Computed values

Calculations on VIn2PO8 (Amm2, no. 38) ((001) plane strained biaxially by +1.2%) with rev-vdW-DF2 yield a calculated VBM–CBM gap of 2.46 eV. With HSE06, we obtain for GeO (Cmc21, no. 36) a calculated direct band gap of 3.295 eV. Calculations on Pb3N2P2 (Pm) with AM05 yield an electronic density of states near the Fermi level (within about 0.4 eV) of 0.300 states/eV per atom. With PET-OMAD-S (machine-learned potential), we obtain for NiAl2In (P2/m) (-1.2% biaxial strain in the (001) plane) a volume of 16.1 Å^3/atom.